compound  symmetry  system  functional  remark  result  experiment
AuBi on an a-Al2O3 substrate  -  -  r²SCAN with HSE06 band edges  a learned potential made the glass; doubtful  hole barrier height 4.01 eV  -
Fe2LaO5Ra  Pbam  -  r2SCAN  -  volumetric mass density 7.38 g/cc; energy above the lowest-energy combination of other phases 86 meV atom⁻¹; cohesive energy of the solid 5.64 eV atom⁻¹  -
1L WSSe (Se side down) on a dicalcium nitride electrode  -  -  r²SCAN+rVV10  -  work of separation without relaxation 0.964 J/m2; vertical separation d_z at the interface 2.75 Å; work function Φ of the contact 3.56 eV; change in vacuum level upon adsorption of the 2D material 0.922 eV  -
cubic niobium iron antimonide (110) covered by orthorhombic Pd3Te2(010)  -  -  r²SCAN+rVV10 with HSE06 band edges  this method failed a lab check: a barrier's change between two metals on one substrate  electron barrier height 0.457 eV; hole barrier height 0.799 eV  -
trigonal magnesium chloride (0001)/cubic lithium chloride (100) heterointerface  -  -  r²SCAN+rVV10 with HSE06 band edges  -  valence-band edge of MgCl2 above that of LiCl -0.973 eV; conduction-band edge of MgCl2 above that of LiCl -1.86 eV  -
tetragonal bismuth oxyselenide (103)/orthorhombic antimony selenide (101) interface  -  -  r²SCAN+rVV10  -  work of interfacial separation 0.504 J/m2; shortest nearest-neighbor distance across the interface 2.68 Å; interface dipole -0.492 eV  -
copper(111) on top of Sn-terminated zirconium tin carbide (0001)  -  -  r²SCAN+rVV10  -  work of separation (WoS) 2.62 J/m2; W_adh (upper limit 2 × metal surface energy) 2.62 J/m2; θ_c 65.5 °; film–substrate separation 2.29 Å  -
LiHf3Re2  P-3m1  -  PBEsol  -  magnetic moment per atom 0.0 μB/atom  -
tetragonal Zr3Te(100)/cubic calcium fluoride (110) interface  -  -  r²SCAN+rVV10  this method failed a lab check: work of separation  work of interfacial separation 1.09 J/m2  -
LiNaO4SiSr  I-4  (112) facet  r2SCAN  -  surface energy 1.0 J/m2  -
cubic zinc sulfide (110)/monoclinic gadolinium tantalate (001) interface, coincidence cell 3  -  -  r²SCAN+rVV10  -  work of interfacial separation 0.709 J/m2; shortest nearest-neighbor distance across the interface 1.95 Å; interface dipole 0.402 eV  -
hexagonal niobium nitride (10-11)/orthorhombic AlGaN2(010) [wurtzite (10-10)] interface  -  -  r²SCAN+rVV10  -  shortest nearest-neighbor distance across the interface 2.17 Å; interface dipole -0.570 eV  -
In0.25Ga0.75As0.6875Sb0.3125/In0.0625Al0.5625Ga0.375As0.4375Sb0.5625 on InP(001)  -  -  HSE06 with spin–orbit coupling  -  conduction-band edge of In0.0625Al0.5625Ga0.375As0.4375Sb0.5625 above that of In0.25Ga0.75As0.6875Sb0.3125 0.755 eV; valence-band edge of In0.25Ga0.75As0.6875Sb0.3125 above that of In0.0625Al0.5625Ga0.375As0.4375Sb0.5625 0.0909 eV; calculated energy gap of In0.25Ga0.75As0.6875Sb0.3125 0.550 eV; calculated energy gap of In0.0625Al0.5625Ga0.375As0.4375Sb0.5625 1.40 eV  -
hexagonal tungsten mononitride (10-10)/hexagonal aluminum nitride (10-10) interface  -  -  r²SCAN+rVV10  -  shortest nearest-neighbor distance across the interface 1.81 Å; interface dipole 0.688 eV  -
cubic lithium fluoride (100) covered by cubic platinum(100)  -  -  r²SCAN+rVV10 with HSE06 band edges  this method failed a lab check: a barrier's change between two metals on one substrate  electron barrier height 7.07 eV; hole barrier height 4.78 eV  -
titanium(0001) on top of YLF(112)  -  -  r²SCAN+rVV10 with HSE06 band edges  -  electron barrier height 3.13 eV  -
monoclinic alumina(100) covered by orthorhombic platinum monogermanide (001)  -  -  r²SCAN+rVV10 with HSE06 band edges  this method failed a lab check: a barrier's change between two metals on one substrate  electron barrier height 2.61 eV; hole barrier height 4.02 eV  -
BeIn4Ga2F8  I-4m2  -  derived from HSE06 and from an estimate of the branch point (r²SCAN+rVV10)  -  E_BP − E_VBM (shifted) -0.09 eV  -
P63/mmc Cd(0001) on F-43m BP(110)  -  -  r²SCAN+rVV10  this method failed a lab check: work of separation  work of interfacial separation 0.955 J/m2  -
1L WSi2N4 on a rhodium(100) electrode  -  -  r²SCAN+rVV10 with HSE06 band edges  this method failed a lab check: a barrier's change between two contacts, against spectra  electron barrier height 1.03 eV; hole barrier height 1.66 eV  -
cubic sodium chloride (110)/monoclinic Cu2SiSe3(010) interface  -  -  r²SCAN+rVV10  -  work of interfacial separation 0.503 J/m2; shortest nearest-neighbor distance across the interface 2.29 Å; interface dipole -1.88 eV  -
a-AlYO3 deposited on 4H-SiC  -  -  r²SCAN with hybrid band edges  a learned potential made the glass  valence-band edge of 4H-SiC above that of AlYO3 2.58 eV  -
Fm-3m MgO(100) on P63/mmc WSe2(0001)  -  -  r²SCAN+rVV10  -  work of interfacial separation 0.425 J/m2; shortest nearest-neighbor distance across the interface 3.11 Å; interface dipole -0.153 eV  -
Ta2Si  P-62m  -  the RPA on formation and cohesion (on r²SCAN's orbitals)  -  formation energy in the random phase approximation -0.42 eV atom⁻¹; E_coh (RPA) 7.29 eV atom⁻¹  Ta2Si (I4/mcm): formation enthalpy -29.3 kcal/mol (298 K)
cubic zinc sulfide (110) covered by cubic HfIr3(110)  -  -  r²SCAN+rVV10 with HSE06 band edges  this method failed a lab check: a barrier's change between two metals on one substrate  electron barrier height 1.37 eV; hole barrier height 2.03 eV  -
Fm-3m Au(110) on Pm-3m BaZrO3(110), fit 2  -  -  r²SCAN+rVV10  this method failed a lab check: work of separation  work of interfacial separation 1.16 J/m2  -
cubic copper(111)/hexagonal tungsten mononitride (0001) interface, coincidence cell 2  -  -  r²SCAN+rVV10  -  work of interfacial separation 4.70 J/m2; shortest nearest-neighbor distance across the interface 2.47 Å; contact potential difference -0.329 eV  -
OSc6Tl2  Fm-3m  -  r2SCAN  -  formation energy -1.0 eV atom⁻¹  -
P42/mnm ZnF2(110) on I41/amd HfSiO4(100)  -  -  r²SCAN+rVV10 with HSE06 band edges  -  valence-band edge of ZnF2 above that of HfSiO4 -0.626 eV; conduction-band edge of ZnF2 above that of HfSiO4 -1.76 eV  -
GaAs0.875Sb0.125/In0.9375Ga0.0625P on GaAs(001)  -  -  HSE06 with spin–orbit coupling  -  conduction-band edge of In0.9375Ga0.0625P above that of GaAs0.875Sb0.125 -0.114 eV; valence-band edge of GaAs0.875Sb0.125 above that of In0.9375Ga0.0625P 0.511 eV; calculated energy gap of GaAs0.875Sb0.125 1.06 eV; calculated energy gap of In0.9375Ga0.0625P 1.45 eV  -
cubic lead sulfide (100)/rhombohedral thallium bismuth sulfide (10-14) interface  -  -  r²SCAN+rVV10  -  work of interfacial separation 0.717 J/m2; shortest nearest-neighbor distance across the interface 2.89 Å; interface dipole -0.00483 eV  -
cubic sodium chloride (100)/orthorhombic cobalt sulfarsenide (100) interface, coincidence cell 2  -  -  r²SCAN+rVV10  -  work of interfacial separation 0.380 J/m2; shortest nearest-neighbor distance across the interface 2.88 Å; interface dipole -0.417 eV  -